Within PBEsol (partly with r2SCAN force constants) + T-matrix and Boltzmann transport, substitutional Ge on the Si site in beta-Si3N4 (No. 176) (orientationally averaged, 1×10²⁰ cm⁻³ defects in the -2 charge state, Ge displaced on relaxation into an interstitial–vacancy-like pair, without phonon–carrier scattering) (remark: the same calculation in r2SCAN missed its lab check on dopants that give free carriers; the defect's scattering is probably a little low; may not be converged in the phonon mesh; this method makes the pure crystal's conductivity far too high) is found to have an excess thermal resistivity at 300 K of 9.2 m K/kW.